AlB3C3 (Pnma) | the RPA on formation and cohesion (on r2SCAN's orbitals) | random-phase-approximation (RPA) formation energy: -0.11 eV/atom | E_coh (RPA): 6.01 eV/atom
BeF2 (I-42d) | the RPA on formation and cohesion (on r2SCAN's orbitals) | random-phase-approximation (RPA) formation energy: -3.47 eV/atom | E_coh (RPA): 5.02 eV/atom; vs expt.: BeF2 (alpha): formation enthalpy = -1026.8 kJ/mol; BeF2 (phase not stated): cohesive energy = 5.195 eV per atom
Sc2ZrNi3Si3 (P-6m2) | the RPA on formation and cohesion (on r2SCAN's orbitals) (remark: from hcp Zr) | random-phase-approximation (RPA) formation energy: -0.80 eV/atom
FeAsTe (P21/c) | the RPA on formation and cohesion (on r2SCAN's orbitals) (remark: from grey As) | random-phase-approximation (RPA) formation energy: -0.29 eV/atom
CaZr3P4 (R-3m) | the RPA on formation and cohesion (on r2SCAN's orbitals) (remark: from hcp Zr) | random-phase-approximation (RPA) formation energy: -1.43 eV/atom
cubic SrTiO3 (Pm-3m) | the RPA on formation and cohesion (on r2SCAN's orbitals) (remark: from hcp Ti) | random-phase-approximation (RPA) formation energy: -3.40 eV/atom; vs expt.: formation enthalpy = -1684 kJ/mol, or -3.491 eV/atom (cubic)
TiNi6Si (Fm-3m) | the RPA on formation and cohesion (on r2SCAN's orbitals) (remark: from hcp Ti) | random-phase-approximation (RPA) formation energy: -0.34 eV/atom
Zn3TeO6 (C2/c) | the RPA on formation and cohesion (on r2SCAN's orbitals) | random-phase-approximation (RPA) formation energy: -1.56 eV/atom | E_coh (RPA): 3.58 eV/atom
ScPdB (Pmmm) | the RPA on formation and cohesion (on r2SCAN's orbitals) | random-phase-approximation (RPA) formation energy: -0.81 eV/atom | E_coh (RPA): 5.18 eV/atom
Ti2Sn (P63/mmc) | the RPA on formation and cohesion (on r2SCAN's orbitals) (remark: from hcp Ti and white Sn) | random-phase-approximation (RPA) formation energy: -0.41 eV/atom
B3O3N (Pmc21) | the RPA on formation and cohesion (on r2SCAN's orbitals) | random-phase-approximation (RPA) formation energy: -2.11 eV/atom | E_coh (RPA): 6.25 eV/atom
LiFeP2O7 (P21) | the RPA on formation and cohesion (on r2SCAN's orbitals) (remark: from ferromagnetic bcc Fe and O2 molecules) | random-phase-approximation (RPA) formation energy: -2.28 eV/atom